Simulation summary

Cr1 Ru2 [Pnma] / DFT-PBEsol / D(E) averaged from about 0.4 eV below to about 0.4 eV above E$_{F}$: 0.864 states/eV per atom
Gd$_{2}$Ge$_{2}$O$_{7}$ (gadolinium digermanate) [C2/m], (110) slab, 16.6 Å film / DFT-PBEsol / net magnetic moment μ: 1.27 μB/atom
Sn6Se3S2 [C2/m] / DFT-HSE06 / D(E) averaged from about 0.4 eV below to about 0.4 eV above E$_{F}$: 0.260 states/eV per atom
La2 Pt3 Si4 V1 [P-4m2], Zn substitutional on Si (site 2 of 3), 1 in 16 / DFT-r2SCAN (remark: doubtful) / total spin magnetic moment of the cell: 8.68 Bohr magnetons